{"formula": "Zn6Se5Te", "sg": "P31m", "case": "(10-10) surface, 12.1 Å film", "xc": "Stillinger-Weber (force field)", "E_surf [J m-2]": 0.9}
{"formula": "ordered Hg0.4Zn0.6Se0.2Te0.8", "sg": "Cm", "case": "I_{Te} (site 3 of 4), 1 of 12 replaced", "xc": "r2SCAN", "substitution energy E_sub [eV]": 0.8}
{"formula": "AgAl", "sg": "P21/m", "case": "Ne_{i}×, 32-atom supercell", "xc": "SCAN+rVV10", "density of states within about 0.4 eV of the Fermi energy [states/eV per atom]": 0.225}
{"formula": "ordered Sn0.3125Ge0.375Si0.3125", "sg": "P3m1", "case": "V_{Ge}× (site 1 of 6), 64-atom supercell", "xc": "PBEsol", "density of states within about 0.4 eV of the Fermi energy [states/eV per atom]": 0.171}
{"formula": "Sc5GeS4", "sg": "I4/m", "xc": "r2SCAN+D3(BJ)-ATM", "density of states within about 0.2 eV of the Fermi energy [states/eV per atom]": 0.428}
{"formula": "Ac3La", "sg": "Pm-3m", "xc": "PBEsol", "density of states within about 0.4 eV of the Fermi energy [states/eV per atom]": 1.592, "Voigt–Reuss–Hill shear modulus [GPa]": 18.65, "E_Hill [GPa]": 45.28, "enthalpy of mixing ΔH_mix with respect to pure Fm-3m actinium and Fm-3m lanthanum [meV/atom]": 7.725, "isotropic Poisson ratio (VRH)": 0.214, "polycrystalline longitudinal sound velocity [km/s]": 2.452}
{"formula": "In2GeTe", "sg": "I-42d", "xc": "PET-OMat-S+D3(BJ) (machine-learned potential)", "V/N [Å³ per atom]": 33}
{"formula": "Y2Rh3Si", "sg": "P63/mmc", "xc": "SG4", "remark": "doubtful: it includes the strain energy of another functional's geometry", "heat of formation [eV per atom]": -1.0}